* amorphous InGaZnO4 of low density (5.53 g/cm³), O atom (bonded to 2 In and 1 Ga; 2.65 Å from the defect) at an O vacancy (charge +2; the missing O was bonded to 2 In and 1 Ga; nearest metals In at 2.4 Å, In at 2.5 Å, Ga at 2.9 Å, Ga at 3.0 Å and Zn at 3.1 Å): r2SCAN meta-GGA (remark: such values missed their lab check; a learned potential made the glass) ¹⁷O C_Q 4.91 MHz, quadrupolar asymmetry parameter ηQ 0.27
* pristine TiN(100), reaction benzotriazole → C6H5N3* (with its ring open), cell footprint 1.16 nm²: RPBE//r²SCAN+rVV10 (remark: not checked against measurements) reaction energy from the separated reactants to the adsorbed products -0.07 eV
* Hf(NMe2)4 adsorbed on diamond(100)-(2×1), with one H on each dimer atom, coverage 0.99 per nm², intact: r²SCAN+rVV10 (remark: not checked against measurements) E_slab+ads − E_slab − E_ads,free -0.72 eV
* diamond-cubic Ge (Fd-3m, No. 227), nearest-neighbor N_Ge–S_Ge pair, at the measured lattice, charge +1, C3v symmetry, atom: the defect's S, with 3 Ge as neighbours: r2SCAN meta-GGA largest principal self-force constant with all other atoms frozen 7.52 eV/Å², on-site force constant along the intermediate principal axis (all other atoms fixed) 7.51 eV/Å², minimum principal value of the onsite force-constant tensor Φii (all other atoms clamped) 4.58 eV/Å²
* Mo at the symmetric [1-210] tilt grain boundary with (10-11) boundary plane in hcp Ru, A = 0.66 nm² per solute: DFT (PBEsol) (remark: only its sign in r2SCAN was checked against measurements) free-surface minus interface segregation energy per solute atom (Rice-Wang, negative = embrittling), with the most stable site on either fracture surface -0.04 eV
* near-surface C out-diffusion in Pd(100), 1.6 × 10¹⁴ C atoms/cm², migration from the most favorable site 2.15–4.3 Å deep to the most favorable one no deeper than 2.15 Å: r²SCAN+rVV10 + harmonic transition-state theory on rescaled rev-vdW-DF2 geometries and vibrations log₁₀[k(200 °C)/s⁻¹] 0.8, log₁₀[k(300 °C)/s⁻¹] 2.9, log₁₀[k(400 °C)/s⁻¹] 4.4
* RbCu4Se3 (P4/mmm), r2SCAN structure: LAK (ρ₀λ)_a, constant mean free path 24.4 ×10⁻¹⁶ Ω m², c-axis ρ₀λ figure of merit in the constant-mean-free-path approximation 124 ×10⁻¹⁶ Ω m², ρ×λ figure of merit (constant mean free path, from the isotropic average of the conductivity tensor) 33.3 ×10⁻¹⁶ Ω m²
* InMe3 adsorbed on amorphous SiO2 with 2.1 OSiMe3 and 2.1 OH per nm², molecular adsorbate, areal density 0.69 nm⁻²: HSE06-D3//r²SCAN+rVV10 (remark: not checked against measurements; distant slab atoms move, so it may depend on the cell's size; one small patch, and a learned potential made the glass; the surface is metastable, as it has a lower form) E_slab+ads − E_slab − E_ads,free -0.87 eV
* SiH4 adsorbed on the clean α-Al2O3(0001) surface, coverage 0.73 per nm², reacted: split into SiH3 (on Al and O) and H (on Al), 1 Si-H bond opened: HSE06-D3//r²SCAN+rVV10 (remark: not checked against measurements; other products may be lower) reaction energy for chemisorption from the gas, with reaction at the surface (negative = exothermic) -1.18 eV
* non-crystalline HfO2 with 6.7 surface OH groups per square nanometer, bis(ethylcyclopentadienyl)ruthenium adsorbed on a full inhibitor layer of butylphosphonic acid (bound by BuPO3H2 + OH* → PC4H10O3* + H2O; 3.3 per nm²), less one molecule per cell,, 1.19 nm² periodic slab, gas held at 10 Pa: transition-state theory on HSE06-D3(BJ)//r²SCAN+rVV10 (remark: not checked against measurements; one patch of a glass that a learned potential made; with estimated vibrations) log10 of the equilibrium fractional coverage by the intact molecule at 250 °C, ignoring reactions -1.1
* Pt (Fm-3m, No. 225), diffusion of interstitial B, exposed to B2H6 and H2 at 1 bar each, extrapolated from infinite dilution, ignoring compound formation: r²SCAN+rVV10 + harmonic transition-state theory on rescaled r²SCAN geometries and vibrations (remark: the same calculation in r2SCAN missed its lab check on diffusivities; run without spin, though r2SCAN would give the crystal moments; beyond the dilute limit, so only a formal value) log10 permeability in atoms/(m·s) at 100 °C 16.9, log10 permeability in atoms/(m·s) at 400 °C 21.8, log10 permeability in atoms/(m·s) at 800 °C 24.2
* the gas-phase ion-pair formation e⁻ + ZnMe(nBu) → Zn(nBu)⁺ + CH3⁻ + e⁻: CCSD(T)//ωB97X-D3(BJ) (remark: not checked against measurements) minimum energy thermochemically required for the reaction at 0 K 9.83 eV
* amorphous In-Ga-Zn oxide (In:Ga:Zn = 1:2:1), Zn atom (bonded to 4 O; to 5 O without the defect; 2.42 Å from the defect) at an O vacancy holding two H (charge 0; as two H on metals; the missing O was bonded to 1 In, 2 Ga and 1 Zn; nearest metals Ga at 1.8 Å, Ga at 2.1 Å, In at 2.1 Å, Zn at 2.6 Å and Zn at 3.6 Å): r2SCAN meta-GGA (remark: not checked against measurements; a learned potential made the glass; with the core hole its sign may differ) Zn 1s binding energy shift without final-state effects, relative to the Zn average in the defect-free film 0.24 eV, initial-state Zn 1s core-level shift (CLS) from the same atom's binding energy in the pristine structure 0.38 eV
* Si(100)-(2×1), with one Cl on each dimer atom, etch step (*Si)SiCl3 + Cl2(g) → *SiCl + SiCl4(g) (Cl2 breaking the last Si-Si back bond; once the site has reacted with 2 Cl2), 1.18 nm² cell: HSE06-D3(BJ)//r²SCAN+rVV10 (remark: not checked against measurements; includes the strain of a crowded layer) net reaction energy including product desorption, relative to the separated reactants -4.21 eV
* beta-Si3N4 (P63/m), Sb on N's site, on the N site with 3 Si neighbours at a mean 1.74 Å, net spin 1 μB at charge -1 and 0 μB at charge -2, in a metastable form at charge -2: HSE06 hybrid DFT (remark: it has rearranged away from the named sites; one charge is never the lowest (negative U)) ΔQ (-1/-2) 1.99 amu^½ Å, largest shift in atomic position between the relaxed -1 and -2 charge states 0.18 Å
* bare CoSi2(111) slab whose topmost trilayer is Si–Co–Si, C atom (in C4CoO4; bonded to O and Co; C-O 1.14 Å, C-Co 1.78 Å; one of 4 alike) of reacted Co2(CO)8 (split into 2 × C4CoO4 (on Co and Si)), coverage = 0.91/nm2: RPBE ΔSCF on r²SCAN+rVV10 geometries (remark: its lab check passed, but had no case like this; other products may be lower) BE(C 1s) relative to the Fermi edge with single-line experimental calibration 286.41 eV
* gas-phase dissociative electron attachment e⁻ + InMe(dmae) → InMe + dmae⁻, dmae: 2-dimethylaminoethoxo: r²SCAN-D4//ωB97X-D3(BJ) (remark: not checked against measurements) minimum energy thermochemically required for the reaction at 0 K 0.75 eV
* third TS in the Ge-Si bond-breaking reaction between HF2⁻(aq) and the SiGe model cluster GeHF2-SiH3, 3 further explicit waters, etchant at 1 mol/L, associative path; at this point: Ge-Si breaks and H transfer: B3LYP-D4/C-PCM Ge(central)–Si(leaving) bond length 3.229 Å, magnitude of the imaginary wavenumber 133 1/cm
* gas-phase reaction TiH2 → TiH + H: PBE0-D3(BJ) (remark: not checked against measurements) BDE at 298 K 250.0 kJ/mol, reaction entropy change at 298 K, 1 bar 100 J/(mol K)
* PtAl in the amorphous state, simulated melt quench, clamped nuclei: r²SCAN + Kubo-Greenwood on PBEsol geometries (remark: this method missed its lab check on glasses; a learned potential made the glass) residual (temperature-independent) part of the resistivity 134 μΩ cm
* the reaction WO2(CH3)Cl* + H* → WO2Cl* + CH4* on W(110): RPBE//rev-vdW-DF2 (remark: this method puts whole depositions too far uphill) reaction energy with each species adsorbed separately 0.11 eV
* GaN (P63mc, No. 186), wurtzite phase, under pure shear stress on the (11-22) plane in the [-1-123] direction: DFT (PBEsol) (remark: not checked against measurements) engineering shear strain γ at the ideal shear strength 26.2 %
* adlayer of atomic Ti on Si/Ti-terminated C54-TiSi2(131) (axes a < b < c), 1.11 nm² of surface per periodic cell: r²SCAN+rVV10//rev-vdW-DF2 (remark: not checked against measurements; lies above a mixture of thinner and denser layers in rev-vdW-DF2; the program warned about an electronic state) adsorbate formation energy averaged over the layer, 10.9 nm⁻², taking Ti(s) as the zero of energy for Ti 0.12 eV, adsorbate formation energy averaged over the layer, 12.7 nm⁻², taking Ti(s) as the zero of energy for Ti 0.10 eV
* 4H-SiC, nearest-neighbor V_C–V_Si pair, 4H polytype, charge -1, spin 1/2, on the quasi-cubic site of C and the quasi-cubic site of Si, about Cs symmetry, nucleus: Si with 4 C at 1.81 to 1.91 Å, 3.67 Å from the atom with the most spin, mean of 2 alike: HSE06 hybrid DFT (remark: the isotropic part lacks core polarization) isotropic HFCC of ²⁹Si 5.46 MHz, anisotropic HF interaction constant b for ²⁹Si (defined by A∥ = a + 2b) -0.20 MHz